Calculated properties

We ran r²SCAN on H_i in Ni2Al3 (P-3m1, no. 164) (most stable position, H coordination: 1 Ni + 1 Al) and found that its vibrational energy ħω of H in the fixed host (lowest of three modes) is 75 meV, its vibrational energy ħω of H in the fixed host (middle of three modes) is 102 meV and its vibrational energy ħω of H in the fixed host (highest of three modes) is 217 meV.
When one H atom captured by the Al monovacancy in Ta2AlC (P63/mmc, no. 194) (hydrogen with 3 Ta in its first coordination shell) is calculated with r²SCAN, the vibrational energy ħω of H in the fixed host (lowest of three modes) is 130 meV, the vibrational energy ħω of H in the fixed host (middle of three modes) is 145 meV and the vibrational energy ħω of H in the fixed host (highest of three modes) is 145 meV.
We ran r²SCAN on H hopping between interstitial positions in IrAl (Pm-3m, no. 221) (at the highest-energy saddle point for 3D diffusion, H coordinated by 1 Ir and 2 Al) (remark: the real crystal is probably full of vacancies, unlike this ideal one) and found that its vibrational energy ħω of H in the fixed host (lower of two modes across the path) is 194 meV and its vibrational energy ħω of H in the fixed host (higher of two modes across the path) is 216 meV.
When interstitial H in TiAl3 (I4/mmm) (another low site, H next to 3 Al and 2 Ti, 1.72 Å from the nearest ideal Al site) is calculated with r²SCAN, the vibrational energy ħω of H in the fixed host (lowest of three modes) is 74 meV, the vibrational energy ħω of H in the fixed host (middle of three modes) is 112 meV and the vibrational energy ħω of H in the fixed host (highest of three modes) is 172 meV.
When H hopping between interstitial positions in cobalt (P63/mmc, no. 194) (FM, at the highest saddle point for 3D diffusion, H coordinated by 3 Co) is calculated with RPBE, the vibrational energy ħω of H in the fixed host (lower of two modes across the path) is 201 meV and the vibrational energy ħω of H in the fixed host (higher of two modes across the path) is 201 meV.
When H_i in zirconium (P63/mmc, no. 194) (alternative low-energy site, H coordinated by 6 Zr, 2.27 Å from the nearest ideal Zr position) is calculated with r²SCAN, the vibrational energy ħω of H in the fixed host (lowest of three modes) is 96 meV, the vibrational energy ħω of H in the fixed host (middle of three modes) is 96 meV and the vibrational energy ħω of H in the fixed host (highest of three modes) is 107 meV.
When H_i in molybdenum phosphide (P-6m2, no. 187) (ground-state configuration, H adjacent to 3 Mo) is calculated with r²SCAN, the vibrational energy ħω of H in the fixed host (lowest of three modes) is 76 meV, the vibrational energy ħω of H in the fixed host (middle of three modes) is 170 meV and the vibrational energy ħω of H in the fixed host (highest of three modes) is 170 meV.
We ran r²SCAN on H_i in TiAlN2 (I41/amd, no. 141) (alternative low-energy site, H coordinated by 1 N, 0.90 Å from the nearest ideal N position) and found that its vibrational energy ħω of H in the fixed host (lowest of three modes) is 136 meV, its vibrational energy ħω of H in the fixed host (middle of three modes) is 156 meV and its vibrational energy ħω of H in the fixed host (highest of three modes) is 347 meV.